formula & case & method & remark & result \\
\hline
slab model of the monoclinic HfO$_{2}$ (010) surface (P21/c, free-standing, 6 cation layers) & F substituted for O at 2 F per O, 2 O replaced per 26 Å² on each face & r2SCAN+rVV10 & not checked against measurements & effective coordination number in cation layer 1 (counted from the surface, mean of both faces) 6.5; effective coordination number in cation layer 2 (counted from the surface, mean of both faces) 6.75; effective coordination number in cation layer 3 (counted from the surface, mean of both faces) 6.8 \\
freestanding (112)-oriented tetragonal Hf$_{0.5}$Zr$_{0.5}$O$_{2}$ (P42/nmc) thin film with a thickness of 8 cation layers & 3.6 x 3.6 x 5.2 Å reference cell for hkl, interleaved Hf and Zr planes, uncovered surfaces & r2SCAN+rVV10 & not checked against measurements; the film left that phase as it relaxed, and what it became depends on the search & effective coordination number in cation layer 1 (counted from the surface, mean of both faces) 5.3; effective coordination number in cation layer 2 (counted from the surface, mean of both faces) 6.6; effective coordination number in cation layer 3 (counted from the surface, mean of both faces) 6.9; effective coordination number in cation layer 4 (counted from the surface, mean of both faces) 6.8 \\
slab model of the monoclinic ZrO$_{2}$ (111) surface (P21/c, free-standing, 3 cation layers) & nothing adsorbed on either face & r2SCAN+rVV10 & not checked against measurements & effective coordination number in cation layer 1 (counted from the surface, mean of both faces) 5.5; effective coordination number in cation layer 2 (counted from the surface, mean of both faces) 6.7 \\
freestanding anatase (I41/amd) TiO$_{2}$ (001) slab with 6 cation layers & 2×2 cell, with 1 × (O replaced by 2 F) on each face per 57 Å² cell & r2SCAN+rVV10 & not checked against measurements & effective coordination number in cation layer 1 (counted from the surface, mean of both faces) 4.5; effective coordination number in cation layer 2 (counted from the surface, mean of both faces) 5.9; effective coordination number in cation layer 3 (counted from the surface, mean of both faces) 6.0 \\
a free-standing (10-10) film of 6 cation layers cut from wurtzite (P63mc) GaN & 2×1 cell, with 2 HCl taken up on each face per 33 Å² cell & r2SCAN+rVV10 & not checked against measurements & effective coordination number in cation layer 1 (counted from the surface, mean of both faces) 3.9; effective coordination number in cation layer 2 (counted from the surface, mean of both faces) 4.0; effective coordination number in cation layer 3 (counted from the surface, mean of both faces) 4.0 \\
substrate-free film with 6 layers of cations cut parallel to (100) from a theta-phase Al$_{2}$O$_{3}$ crystal (C2/m) & orientation given in the axes of a 11.8 × 2.9 × 5.6 Å cell, both faces clean & r2SCAN+rVV10 & not checked against measurements & effective coordination number in cation layer 1 (counted from the surface, mean of both faces) 4.5; effective coordination number in cation layer 2 (counted from the surface, mean of both faces) 4.9; effective coordination number in cation layer 3 (counted from the surface, mean of both faces) 4.9 \\
freestanding (0001)-oriented film of wurtzite AlN (P63mc, 10 cation layers thick) & 2×2 cell, with 1 × (N³⁻ added on the positive face and N³⁻ taken off on the negative face) per 33 Å² cell & r2SCAN+rVV10 & not checked against measurements & effective coordination number in cation layer 1 (counted from the polarization's positive face) 3.7; effective coordination number in cation layer 2 (counted from the polarization's positive face) 3.9; effective coordination number in cation layer 3 (counted from the polarization's positive face) 4.0; effective coordination number in cation layer 4 (counted from the polarization's positive face) 4.0; effective coordination number in cation layer 5 (counted from the polarization's positive face) 4.0; effective coordination number in cation layer 6 (counted from the polarization's positive face) 4.0 \\